DFT results

Q: What does MS2 give for Ag7Pt in Fm-3m, cubic?
A: The density of states within about 0.2 eV of the Fermi level is 0.231 states/eV per atom.